Calculated properties

According to r2SCAN, a Zn atom (bonded to 4 O; 2.08 Å from the defect) at an O vacancy holding one H (charge +1; as H on metal; the missing O was bonded to 2 In and 1 Zn; nearest metals Zn at 2.1 Å, In at 2.1 Å, In at 2.1 Å, Ga at 3.0 Å and Zn at 3.5 Å) in amorphous InGaZnO$_4$ generated with a cooling rate of 3 K/ps (remark: not checked against measurements; a learned potential made the glass; without the cell's charged background, about 0.2 eV higher per unit of positive charge; with the core hole its sign may differ) has a Zn 1s binding energy shift without final-state effects, relative to the Zn average in the defect-free film of 0.51 eV and a Zn 1s BE shift (initial state only, same atom, defective minus pristine) of 0.60 eV.